DFT results

- pristine (001) facet of m-HfO2, surface Hf atom (bonded to 4 O, and to 2 C of the adsorbate; 0.8 Å below the adsorbate-free surface's top heavy atom) beside intact adsorbed RuCp2, coverage = 0.95/nm2: r2SCAN ΔSCF on r2SCAN+rVV10 geometries (remark: its lab check passed, but had no case like this; the surface is metastable, as it has a lower form; a bond of the surface opens; less sure for a transition metal in a compound) Hf 4f7/2 XPS shift due to initial-state effects, measured from the substrate's own peak 0.13 eV